DFT results

* (001) face of germanium (2×1 structure, rest of the surface covered with H), band of the bend of GeH bonded to two Ge (the higher in wavenumber of 2 such; one mode per cell) at the reacting site after the step GeH3* → GeH* + H2(g) (at the two atoms of one dimer (Ge-GeH3 and Ge-H)), A$_{cell}$ = 2.6 nm²: PBEsol (remark: not checked against measurements; the product may have lower forms; rough, from few k-points) in-plane IR intensity per cell (x + y) 440 km/mol